Calculated properties

- cubic YRhPdIn (F-43m): r2SCAN softest optical mode frequency at q = 0 (negative if unstable) 97.83 cm⁻¹